DFT results

Cmcm SrSn (010) on a C2/m HgCdO2 (11-1) substrate by r²SCAN+rVV10 with HSE06 band edges (remark: this method failed a lab check: a barrier's change between two metals on one substrate) -> n-type barrier height -0.299 eV, p-type barrier height 2.15 eV
Pm-3m SrTiO3 (100)/I41/a SrMoO4 (001) interface by r²SCAN+rVV10 -> work of separation per unit area 1.20 J m-2, smallest cross-interface atomic separation 2.20 Å, interface dipole potential step ΔV 0.925 eV
ordered Ir2ZnGa0.5Al0.5 [P4/mmm, No. 123] by r²SCAN -> shear modulus 115 GPa, E 299 GPa
Fm-3m CaO (100)/P42/mmc PtS (101) interface by r²SCAN+rVV10 -> work of separation per unit area 1.04 J m-2, smallest cross-interface atomic separation 2.24 Å, interface dipole potential step ΔV -2.21 eV
NaCuTa2O6 [P42/nmc, No. 137] by r²SCAN -> misfit strain for the best symmetry-preserving match to Si(001) 1.0 %, minimum coincidence cell area A_min on Si(001) (misfit ≤ 2%) 59 Å², epitaxial strain on Si(001) (best simple symmetry-preserving lattice match) 1.0 %, lattice mismatch strain with Si(001) at the best simple match 1.0 %
F-43m ZnSe(110) on P-4m2 HgCdTe2(100) [zincblende (110)] by r²SCAN+rVV10 with HSE06 band edges -> valence band offset Ev(ZnSe) − Ev(HgCdTe2) -0.779 eV, conduction band offset Ec(ZnSe) − Ec(HgCdTe2) 1.13 eV
Pnnm InS (010) grown on Pm-3m CsCl (110) by r²SCAN+rVV10 with HSE06 band edges -> valence band offset Ev(InS) − Ev(CsCl) 1.85 eV, conduction band offset Ec(InS) − Ec(CsCl) -2.85 eV
P63/mmc Ru (0001)/Fm-3m CdO (100) interface by r²SCAN+rVV10 -> smallest cross-interface atomic separation 2.25 Å, interface dipole potential step ΔV 1.45 eV
Cr(110) on Al-ended Ti2AlN(0001) (211 MAX structure) by r²SCAN+rVV10 -> interface separation energy 3.60 J m-2, min(W_sep, 2γ_metal) 3.60 J m-2, wetting angle θ 81.4 deg, interface spacing 2.20 Å
β-Al0.25In0.25Ga1.5O3/β-Al0.5In0.25Ga1.25O3 on β-Al0.25In0.25Ga1.5O3(010) by a dielectric-dependent hybrid with spin–orbit coupling -> conduction band offset Ec(β-Al0.5In0.25Ga1.25O3) − Ec(β-Al0.25In0.25Ga1.5O3) 0.232 eV, computed energy gap of β-Al0.25In0.25Ga1.5O3 4.94 eV, computed energy gap of β-Al0.5In0.25Ga1.25O3 5.11 eV
P3121 Te(10-10) on R-3m TlSbTe2(10-14) by r²SCAN+rVV10 -> work of separation per unit area 0.373 J m-2, smallest cross-interface atomic separation 3.36 Å, interface dipole potential step ΔV 0.139 eV
F-43m GaAs (110) grown on Fm-3m Li2S (110) by r²SCAN+rVV10 with HSE06 band edges -> valence band offset Ev(GaAs) − Ev(Li2S) 2.30 eV, conduction band offset Ec(GaAs) − Ec(Li2S) -0.717 eV
F-43m CuI (110) grown on C2/m As2Te3 (201) by r²SCAN+rVV10 with HSE06 band edges -> valence band offset Ev(CuI) − Ev(As2Te3) -0.0485 eV, conduction band offset Ec(CuI) − Ec(As2Te3) 1.84 eV
a-Al2O3/4H-SiC by r²SCAN (remark: a learned potential made the glass) -> volumetric mass density of the gate dielectric 2.84 g/cm^3, high-frequency dielectric constant of the insulator 2.61
KZr2N3 [P-3m1, No. 164] by r²SCAN -> volume per atom 14 Å3/atom
Y2(O2)3 [R-3c, No. 167] by G0W0 with spin-orbit coupling -> computed energy band gap 6.4 eV